Calculated properties

We ran r2SCAN meta-GGA on trigonal ScZr₃Al₈ (space group P3m1) and found that its plasma energy ħω_p is 2.42 eV, its RMS Fermi velocity is 2.97 ×10⁵ m/s, its ρ·λ is 27.0 ×10⁻¹⁶ Ω m², its ωp,min is 2.42 eV, its maximum Drude plasma frequency is 2.43 eV and its figure of merit ρλ along the optimal transport axis is 25.9 ×10⁻¹⁶ Ω m².
We ran r2SCAN meta-GGA on orthorhombic Y₃MgN (space group Pmmm) and found that its plasma energy ħω_p is 2.72 eV, its RMS Fermi velocity is 3.41 ×10⁵ m/s, its ρ·λ is 24.3 ×10⁻¹⁶ Ω m², its ωp,min is 1.48 eV, its maximum Drude plasma frequency is 3.46 eV and its figure of merit ρλ along the optimal transport axis is 15.1 ×10⁻¹⁶ Ω m².